Calculated properties

We ran r2SCAN on an In atom (bonded to 6 O; 3.39 Å from the defect) at interstitial H (charge -1; as H on metal; nearest metals In at 1.8 Å, In at 2.0 Å, In at 2.8 Å, In at 3.0 Å and In at 3.4 Å) in amorphous In-Ga-Zn oxide (In:Ga:Zn = 3:1:2) (remark: not checked against measurements; a learned potential made the glass; usually not the lowest form at this charge; includes a lasting rearrangement of the glass; without the cell's charged background, about 0.2 eV higher per unit of positive charge; with the core hole its sign may differ) and found that its initial-state In 1s core-level binding energy shift relative to the In average in the defect-free film is -0.09 eV and its initial-state In 1s core-level shift (CLS) from the same atom's binding energy in the pristine structure is 0.03 eV.
When gaseous Zn(NiPr2)2 is calculated with PBE0-D3(BJ), the dipole moment of the molecule, μ is 0.00 D, the E(HOMO) is -5.57 eV, the theoretical H-L gap is 5.34 eV, the zero point energy is 1017.9 kJ/mol, the standard molar entropy at 298 K is 616 J/(mol K) and the harmonic wavenumber of the strongest infrared band is 3124 1/cm.
We ran r2SCAN + spin-orbit coupling on B2 InRh (r2SCAN-relaxed structure) (remark: the lattice has imaginary phonons at 295 K in one or more functionals) and found that its ρλ at constant λ is 13.4 ×10⁻¹⁶ Ω m².
When rutile TiO2 ((001) film at +1% biaxial strain, space group I212121, the ideal rutile cell's axes a ≤ b, single domain at 0 K and fixed strain) is calculated with r2SCAN+rVV10 with PBEsol's Born charges and ε∞ (remark: this method missed its lab check; its symmetry isn't settled; undoped rutile TiO2 comes out much too soft), the avg. static dielectric constant κ is 288, the out-of-plane ε(0) is 407, the zero-frequency relative permittivity along a is 228, the b-axis static k value is 228 and the static permittivity ε$_{c}$ is 407.
We ran ωB97M-V//ωB97X-D3(BJ) on gaseous MoO2H (name: hydridodioxomolybdenum) (remark: not checked against measurements) and found that its ionization energy without geometry relaxation is 9.33 eV, its electron affinity (vertical) is 1.79 eV, its adiabatic electron affinity (EA_a) is 2.33 eV and its vertical detachment energy of the anion is 2.93 eV.
When the reaction RuCp2* → Ru(cyclo[CCHCHCHCH])(Cp)* + H* on Ru(0001) precovered with 5.0 O per nm² (surface cell area 1.59 nm²) is calculated with harmonic transition-state theory on r2SCAN+rVV10//rev-vdW-DF2 (remark: the same calculation in rev-vdW-DF2 missed its lab check on clean surfaces' barriers; any barrier to entering the layer is left out; may be too fast, as any rise to the separated fragments isn't counted), the log10 of the reactive sticking coefficient at 300 °C, neglecting site blocking by the layer is 0.0.
When the gas-phase reaction MoOF4 → MoOF3 + F is calculated with r2SCAN+rVV10//PBE0-D3(BJ), the heat of reaction, ΔH, at 298 K is 470.4 kJ/mol.
We ran r2SCAN-D4//ωB97X-D3(BJ) on the gas-phase dissociative ionization e⁻ + HfFCl2 → HfCl2 + F⁺ + 2 e⁻ (remark: not checked against measurements) and found that its reaction threshold energy from thermochemistry at 0 K is 24.54 eV.
When the isolated neutral Rh–Rh diatomic system (ΔE = E$_{pair}$ − ΣE_atom, lowest electronic state identified) is calculated with scalar-relativistic CCSD(T) (remark: not checked against measurements), the energy relative to the separated atoms at R = 0.4 Å is 5562.0 eV, the energy relative to the separated atoms at R = 0.45 Å is 3951.0 eV, the energy relative to the separated atoms at R = 0.5 Å is 2904.5 eV, the energy relative to the separated atoms at R = 0.6 Å is 1657.3 eV, the energy relative to the separated atoms at R = 0.8 Å is 551.3 eV and the energy relative to the separated atoms at R = 0.9 Å is 321.8 eV.
When the gas-phase dissociation Zr(OMe)4(OH2)⁺ → Zr(OMe)3(OH2) + OCH3⁺ (rearranged) is calculated with ωB97M-V//ωB97X-D3(BJ) (remark: not checked against measurements), the dissociation energy at 0 K is 3.71 eV.
We ran RPBE ΔSCF on r2SCAN+rVV10 geometries on a C atom (in C4H12N, which has no bond to the surface; bonded to 2 H and 2 C; one of 2 alike) of reacted BuNH2 (turned into C4H12N (with H from the slab, with no bond to the surface)) on TiN(111) with a complete O monolayer at the would-be N positions and 1/3 ML of H bound to O (surface concentration Γ = 1.08 nm⁻²) (remark: not checked against measurements; an idealized termination; other products may be lower; the hole is probably overscreened in this small cell; a charge-transfer final state, so the main line may lie higher) and found that its core-level C 1s binding-energy shift (relative to C bonded to 2 H and 2 C in gaseous BuNH2, 1.52 and 1.52 Å from its heavy neighbours, after adding the adsorbate-free surface's work function) is -0.71 eV.
When the reaction Ga* + F* + SiCl4(g) → GaCl* + SiFCl3(g) at a top Ga atom (originally bonded to 5 F) on amorphous-phase GaF$_{3}$ (1.39 nm² surface cell) is calculated with ωB97M-V//r2SCAN+rVV10 (remark: not checked against measurements; one site of one small amorphous model), the reaction energy of the ligand uptake step is -0.92 eV.